Calculated properties

formula, method, elastic constant (C11) [GPa], elastic constant (C12) [GPa], elastic constant (C13) [GPa], elastic constant (C22) [GPa], elastic constant (C23) [GPa], elastic constant (C33) [GPa]
parkerite-type Pd3Bi2Se2, DFT (r2SCAN), 92.8, 46.3, 48.6, 87.9, 40.4, 84.6